Calculated properties

With r²SCAN+SOC, we obtain for substitutional P on the As site (P_As) in InTa4C2As (P-6m2) (site fraction 1/4) a DOS within ~0.4 eV of EF of 0.359 states/eV per atom. With DFT-r2SCAN, we obtain for a neutral Fe vacancy in Sr3Fe2SnO9 (P-3) (45-atom cell) a DOS within ~0.4 eV of EF of 0.151 states/eV per atom, a spin polarization near the Fermi level of 28.31 %, a cell spin magnetic moment of 16 Bohr magnetons and a maximum local spin moment of 2.935 Bohr magnetons.